DFT results

MgPt2In [P4/mmm] | RPA@r²SCAN | E_form: -0.73 eV per atom